According to PBEsol+DMFT, Mo$_{2}$Au [I4/mmm, tetragonal] has a largest screened d-shell local moment in the paramagnetic phase of 0.072 μB, a largest instantaneous d-shell magnetic moment of 1.777 μB and a ratio of the quasiparticle effective mass to the band mass of 1.122. According to hybrid DFT (HSE06), RbYbSe$_{2}$ [R$\bar{3}$m, rhombohedral] (remark: 4f levels left out) has a theoretical minimum direct band gap of 3.612 eV. According to DFT-PBEsol, ZnSiPBi [Cc] has a theoretical density of 5.859 g/cc, an average nearest-neighbor distance ⟨d$_{NN}$⟩ of 2.389 angstrom, a unit-cell parameter a of 8.212 angstrom, a b-axis lattice constant of 8.238 angstrom, a unit-cell edge length c of 6.838 angstrom and a β angle of the conventional unit cell of 125.2 °. At the MVS level, PdCu$_{8}$ [I4/mmm, tetragonal] ([001] axis strained by +2.4%, remaining dimensions unchanged) (remark: doubtful: the k-mesh, or the interpolation on it, may be too coarse) shows a density of states within about 0.2 eV of the Fermi energy of 0.275 states/eV per atom.